| crystal | symmetry | system | theory | remark | result |
|---|---|---|---|---|---|
| amorphous oxide with a metal composition of In:Ga:Zn = 10:1:1 | - | O atom (bonded to 4 In; 3.61 Å from the defect) at interstitial H (charge -1; as H on metal; nearest metals In at 1.8 Å, In at 1.9 Å, Ga at 3.1 Å, Ga at 3.3 Å and In at 3.3 Å) | HSE06 on r2SCAN geometries | such values missed their lab check; a learned potential made the glass; usually not the lowest form at this charge; includes a lasting rearrangement of the glass | NQCC C_Q for ¹⁷O 1.32 MHz |
| free-standing (001)-oriented anatase TiO2 film (I41/amd, 6 cation layers thick) | - | 2×2 lateral supercell (A = 57 Å²), top and bottom surfaces each carrying 1 NH3 | r2SCAN+rVV10 | not checked against measurements | d_1,2 (cation layers numbered from the surface, mean of both surfaces) 2.371 Å; d_2,3 (cation layers numbered from the surface, mean of both surfaces) 2.385 Å; d_3,4 (cation layers numbered from the surface, mean of both surfaces) 2.386 Å |
| amorphous oxide with a metal composition of In:Ga:Zn = 1:3:6 | - | In atom (with a share of the trapped electrons; neighbours O at 2.13, 2.14, 2.17 and 2.52 Å; nearest metal Ga at 2.73 Å; 2.66 Å from the defect) at interstitial H (charge -1; as a hydroxyl; nearest metals Ga at 2.4 Å, Zn at 2.6 Å, In at 2.7 Å, In at 2.7 Å and Zn at 3.0 Å) | r2SCAN meta-GGA | not checked against measurements; a learned potential made the glass; metals trap two of the electrons, and in HSE06 such forms are almost never as stable as charge +1; without the cell's charged background, about 0.2 eV higher per unit of positive charge; with the core hole its sign may differ | In 1s BE shift (initial state only) vs. mean In BE of the defect-free film 0.08 eV; initial-state ΔBE(In 1s) vs. the same atom without the defect 0.30 eV |
| (001) CuCl2 surface | - | reaction Cu* + NMe3(g) → Cu(NMe3)* at a top Cu atom (originally bonded to 4 Cl), 1.67 nm² surface cell | rev-vdW-DF2//r2SCAN+rVV10 | not checked against measurements; a lower magnetic state may exist; a state may be metastable; its electronic state is in doubt | ligand-uptake reaction energy -0.42 eV |
| gaseous BHMeCl | - | name: chloro(methyl)borane | r2SCAN-D4//ωB97X-D3(BJ) | this method's mean absolute error is over its lab check's limit | IE_v 10.69 eV |
| amorphous InZnO_x (In/Zn = 1/3) | - | Zn atom (bonded to 4 O at 1.93 to 2.05 Å), sample 2, generated by quenching, no defect introduced | LAK on r2SCAN geometries | such values missed their lab check; a learned potential made the glass | ⁶⁷Zn C_Q 18.7 MHz |
| hydroxyl-terminated β-Ga2O3(010), 5.8 terminal OH and 5.8 bridging OH per nm² | - | reaction O-GaMe2* + N2O → O-GaMe(OMe)* + N2 (oxidant's insertion; following O-H* + GaMe3 → O-GaMe2* + CH4; the grafted Ga is bonded to one O and one OH of the surface), 1.37 nm² surface cell | transition-state theory on rev-vdW-DF2//r2SCAN+rVV10 | not checked against measurements | decadic logarithm of the rate per available site in 1/s, from the gas phase over the barrier, at 1 Torr and 100 °C -19.4; decadic logarithm of the rate per available site in 1/s, from the gas phase over the barrier, at 1 Torr and 200 °C -14.6; decadic logarithm of the rate per available site in 1/s, from the gas phase over the barrier, at 1 Torr and 300 °C -11.5; decadic logarithm of the rate per available site in 1/s, from the gas phase over the barrier, at 1 Torr and 400 °C -9.2; log10 of the rate constant in s⁻¹ from the adsorbed state at 100 °C -12.7; log10 of the rate constant in s⁻¹ from the adsorbed state at 200 °C -7.2 |
| gas-phase reaction Al(NH2)(NMe2)2 → Al(NMe2)2 + NH2 | - | - | a collision-limit estimate on ωB97M-V//PBE0-D3(BJ) | not checked against measurements | upper-bound log10 k(p→∞) at 200 °C, with k in s⁻¹ -32.2; upper-bound log10 k(p→∞) at 300 °C, with k in s⁻¹ -23.4; upper-bound log10 k(p→∞) at 400 °C, with k in s⁻¹ -17.3 |
| a-HfO2 (6.7 OH/nm²) | - | reaction O-H* + MoCl5 → O-MoCl4* + HCl at a full inhibitor layer of ethanol (bound by EtOH + OH* → C2H5O* + H2O; 5.9 per nm²), surface cell area 1.19 nm², p = 10 Pa | transition-state theory on rev-vdW-DF2//r2SCAN+rVV10 | not checked against measurements; from a constrained structure, not a true saddle; one patch of a glass that a learned potential made; with estimated vibrations | Arrhenius activation energy for reaction from the adsorbed state (400 °C) 1.09 eV; common logarithm of the forward reaction rate coefficient (per second, from the adsorbed state) at 400 °C 2.5; base-10 logarithm of the reactive sticking coefficient, 400 °C -10.5 |
| reaction [Ga(H2O)6]³⁺ + Br⁻ ⇌ [GaBr(H2O)5]²⁺ + H2O in aqueous solution | - | - | r2SCAN-D4/SMD//B3LYP-D4 with 12 explicit outer waters | the same calculation in ωB97M-V/SMD missed its lab check; the method's mean absolute error on like measurements is 1.9 log units | log K for binding at 25 °C -3.2 |
| the reaction Ir(CO)3* + AlH3Cl* → IrH(CO)3* + AlH2Cl* on Ir(111) | - | - | harmonic transition-state theory on rev-vdW-DF2 | this method missed its lab check on barriers; a bond is so stretched that an adsorbate may be little more than its pieces; an earlier saddle may be higher | log10 of the forward rate constant in s⁻¹ at 200 °C, per site at unit coverages 9.7; log10 of the forward rate constant in s⁻¹ at 300 °C, per site at unit coverages 10.3; log10 of the forward rate constant in s⁻¹ at 400 °C, per site at unit coverages 10.7; log10(k_rev/s⁻¹) at 300 °C, per site at unit coverages 11.9 |
| CClI⁻ formation by electron attachment to gas-phase CClBrI with loss of a neutral bromine atom | - | - | ωB97M-V//ωB97X-D3(BJ) | not checked against measurements | thermodynamic threshold (T = 0 K) 0.38 eV |
| InGaZnO4 | P2/m | vacancy of Ga next to interstitial H, with its cations ordered, net spin 1 μB at charge +1 and 0 μB at charge 0 | HSE06 hybrid DFT | one charge is never the lowest (negative U) | mass-weighted displacement ΔQ between charge states +1 and 0 3.14 amu^½ Å; largest shift in atomic position between the relaxed +1 and 0 charge states 0.15 Å |
| amorphous oxide with a metal composition of In:Ga:Zn = 1:1:4 | - | H atom (of a hydroxyl; nearest O at 1.004 and 1.61 Å; its O has In at 2.27 Å (which has 6 O), In at 2.32 Å (6 O), In at 2.44 Å (5 O)) at interstitial H (charge -1; as a hydroxyl; nearest metals Ga at 2.5 Å, In at 2.5 Å, In at 2.6 Å, In at 2.7 Å and Zn at 2.8 Å) | HSE06 on r2SCAN geometries | such values missed their lab check, which had only other elements; a learned potential made the glass; it may ionize in a larger cell; metals trap two of the electrons, and in HSE06 such forms are almost never as stable as charge +1; includes a lasting rearrangement of the glass | ²H quadrupole coupling constant C_Q 0.180 MHz; asymmetry parameter η of the electric field gradient tensor 0.09 |
| the reaction AlH(CH3)Cl* → Al(CH3)Cl* + H* on Al/Ir-terminated IrAl(110) | - | - | r2SCAN+rVV10//rev-vdW-DF2 | this method puts whole depositions too far uphill; a bond is so stretched that an adsorbate may be little more than its pieces | reaction energy at infinite separation of the adsorbed species 0.10 eV |
| zinc-blende silicon carbide | - | Ta substituting for C, 1×10²⁰ cm⁻³ defects in the +1 charge state, Ta displaced from the lattice site on relaxation, without phonon–carrier scattering | r2SCAN + T-matrix and Boltzmann transport | this method missed its lab check on dopants that give free carriers; the defect's scattering is probably a little low | mode-averaged phonon-defect scattering rate at 2 THz with only the interatomic force constants (IFCs) perturbed 0.32 ns⁻¹; mode-averaged phonon-defect scattering rate at 3 THz with only the interatomic force constants (IFCs) perturbed 1.9 ns⁻¹; mode-averaged phonon-defect scattering rate at 4 THz with only the interatomic force constants (IFCs) perturbed 7.6 ns⁻¹; mode-averaged phonon-defect scattering rate at 6 THz with only the interatomic force constants (IFCs) perturbed 130 ns⁻¹; mode-averaged phonon-defect scattering rate at 8 THz with only the interatomic force constants (IFCs) perturbed 210 ns⁻¹; mode-averaged phonon-defect scattering rate at 12 THz with only the interatomic force constants (IFCs) perturbed 140 ns⁻¹ |
| amorphous GaZnO_x (Ga/Zn = 1/1) | - | Zn atom (bonded to 5 O at 2.03 to 2.21 Å), sample 2, generated by quenching, no defect introduced | r2SCAN meta-GGA | such values missed their lab check; a learned potential made the glass | ⁶⁷Zn C_Q 13.0 MHz; asymmetry parameter η of the electric field gradient tensor 0.58 |
| elementary step AlH(CH3)F* + * → AlH(CH3)* + F* on Al3Ta(110) with Al termination | - | - | harmonic transition-state theory on r2SCAN+rVV10//rev-vdW-DF2 | the same calculation in rev-vdW-DF2 missed its lab check on barriers | 200 °C forward rate constant, log10(k/s⁻¹) 5.8; 300 °C forward rate constant, log10(k/s⁻¹) 7.2; 400 °C forward rate constant, log10(k/s⁻¹) 8.1; log10(k_rev/s⁻¹) at 300 °C, per site at unit coverages 13.0; log10 of the reactive sticking probability at 300 °C 0.0 |
| reaction Si2H6* → 2 SiH3* on Si-terminated CoSi2(111) precovered with 1.8 PF3 per nm² | - | surface cell area 1.12 nm² | r2SCAN+rVV10//rev-vdW-DF2 | not checked against measurements | reaction energy at infinite separation of the adsorbed species -1.73 eV |
| AlN(0001), with NH2 on three in four of the top Al atoms and NH3 on the rest | - | reaction Mo(MeCp)(CO)2(NO) → Mo(MeCp)(CO)(NO)* + CO (Mo(MeCp)(CO)2(NO) = dicarbonyl(methylcyclopentadienyl)(nitrosyl)molybdenum), 1.00 nm² cell, gas at 10 Pa | transition-state theory on optB88-vdW//r2SCAN+rVV10 | not checked against measurements; the polar slab has an unscreened field | Arrhenius activation energy for desorption of the gaseous product at 250 °C 0.17 eV; common logarithm of k_des in s⁻¹ for the volatile product at 250 °C 12.0 |
| amorphous oxide with a metal composition of In:Ga:Zn = 1:2:1 | - | O atom (bonded to 2 Ga and 1 Zn at 1.85 to 1.90 Å), sample 4, generated by quenching, no defect introduced | LAK on r2SCAN geometries | such values missed their lab check; a learned potential made the glass | NQCC C_Q for ¹⁷O 5.23 MHz |
| elementary step *AlH3(N(CH3)3) → *AlH3 + *N(CH3)3 on the (111) surface of copper | - | - | rev-vdW-DF2 | this method puts whole depositions too far uphill | reaction energy at infinite separation of the adsorbed species 0.35 eV |
| aqueous cleavage of the Si-Si bond of Si(SiH3)(NH2)(OH)-SiH3 (a cluster model of silicon with nitrogen) by water | - | extra explicit H2O: 3, medium: pure water, mechanism: associative | ωB97M-V/C-PCM//B3LYP-D4 | this method missed its lab check | relative Gibbs energy of the pre-reactive complex (25 °C, separated reactants as zero) 17.0 kJ/mol; free energy of TS1 with respect to the isolated reactants at 25 °C (Si–O formation with 2 H transfers) 77.3 kJ/mol; free energy of the adduct intermediate relative to the isolated reactants at 25 °C 7.0 kJ/mol; ΔG‡ measured from the separated reactants at 25 °C (TS2: Si–Si scission and H transfer) 49.7 kJ/mol; ΔG_PC relative to isolated reactants (T = 25 °C) -106.0 kJ/mol |
| SiClN(CH3)2/t-MoSi2(112) (Si-terminated) | - | - | r2SCAN+rVV10//rev-vdW-DF2 | the same calculation in rev-vdW-DF2 missed its lab check | formation energy w.r.t. CH4(g), NH3(g), SiH4(g), HCl(g) and H2(g) -0.40 eV |
| SiI3N(CH3)2 adsorbed on Si-terminated Mo3Si(110) | - | - | optB88-vdW//rev-vdW-DF2 | the same calculation in rev-vdW-DF2 missed its lab check; an adsorbate has partly split | adsorbate binding energy (negative = attractive) -1.57 eV; formation energy w.r.t. CH4(g), NH3(g), SiH4(g), HI(g) and H2(g) -2.33 eV |
| tantalum arsenide | #109 | unsupported 1.21-nm-thick nanosheet with (100) faces, made, number of atomic layers: 7, T: 300 K, transport axis: [010] | PBEsol + non-self-consistent spin-orbit coupling on rescaled r2SCAN geometries | not checked against measurements; functionals differ widely on its moments | ballistic conductance per unit width 3.07 G₀/nm; Sharvin conductance per unit area 0.199 ×10¹⁵ S/m²; (G_bal/A)/(G_bal/A)_bulk 6.02; (σ/τ)/(σ/τ)_bulk at equal constant τ 2.95 |
| Zn substituting for Ni at the (110) twin boundary in MnP-type NiSi | - | 1.47 solute atoms per nm² | r2SCAN meta-GGA | - | nearest-neighbor Zn-Si distance (shortest) 2.42 Å; nearest-neighbor Zn-Ni distance (shortest) 2.59 Å; Q_Bader of solute Zn 0.22 e; normal expansion relative to the clean grain boundary 0.07 Å |
| pristine (100) surface of TiN | - | reaction acetone → C3H6O* (in which its C bonds to the surface's N), 1.16 nm² supercell | rev-vdW-DF2//r2SCAN+rVV10 | r2SCAN+rVV10 missed its lab check on barriers | energy barrier with respect to the adsorbed state 0.59 eV; ΔE‡ relative to the separated reactants -0.37 eV |
| the first intermediate in the aqueous cleavage of the Si-N bond of SiF2-NH in the ring SiF2NH(SiH2NH)2 (a cluster model of silicon nitride) by HF2⁻ | - | 3 further explicit waters, etchant at 1 mol/L, associative path; at this point: adduct | ωB97M-V/SMD//B3LYP-D4 | - | Si-N WBO (bond to leaving group) 0.69; intrinsic atomic orbital partial charge on the central silicon atom 1.90 e; q_IAO(leaving N) -1.17 e |
| zinc(II) selenide | #216 | (110) APB, laterally displaced from the ideal structure | LDA on r2SCAN geometries | not checked against measurements | planar fault energy 1817 mJ/m² |
| an N vacancy near the interface of pseudomorphic Al0.25Ga0.75N on GaN(0001) | - | 6.2 Å into the GaN from interface 2, the N face, (000-1), of GaN against Al0.25Ga0.75N, at a site bonded to 4 Ga | HSE06 hybrid DFT | one site in one model; a metastable level; this method missed its lab check | E_T,vert(+2→+1) − E_V(GaN) 1.35 eV; lattice relaxation energy following the vertical +2 → +1 transition 0.94 eV; E_T,vert(+1→+2) − E_V(GaN) -0.37 eV; lattice relaxation energy following the vertical +1 → +2 transition 0.78 eV; mass-weighted displacement ΔQ between charge states +2 and +1 3.7 amu^½ Å |
| Si + Kr system (two neutral atoms in free space) | - | for the lowest-energy unrestricted determinant found | scalar-relativistic r2SCAN | spin-contaminated, so the true ground state's may differ | N_α − N_β at R = 0.7 Å 0.00 |